Simulation summary

| crystal | space group | case | theory | remark | result |
|---|---|---|---|---|---|
| titanium | P63/mmc, No. 194 | molybdenum on the titanium sublattice at the γus configuration for (10-10) slip by 1/3[-12-10] | r²SCAN | not checked against measurements; this method probably overstates the magnetism | segregation energy (on the site nearest the fault plane, negative if bound) -0.369 eV; segregation energy (on the lowest site near the fault, negative if bound) -0.438 eV |
| BP | F-43m | Be on B's site at the coherent twin boundary on (111), a rotation twin, charge -1 | r2SCAN (VASP) | not checked against measurements; uncertain by about 0.005 eV from the potential step across the fault | segregation energy (on the site nearest the fault plane, negative if bound, from the side of the polar fault on which the guest's energy is lower) -0.026 eV; segregation energy (on the lowest site near the fault, negative if bound, from the side of the polar fault on which the guest's energy is lower) -0.050 eV |
| one Zn atom filling a single Al vacancy in the top atomic layer of the Al-terminated (100) facet of NiAl | - | - | BEEF-vdW on rescaled rev-vdW-DF2 geometries | the same calculation in rev-vdW-DF2 missed its lab check on pure metals | segregation energy (from the like site 5.7 Å deep, negative if this site is favored) -0.78 eV |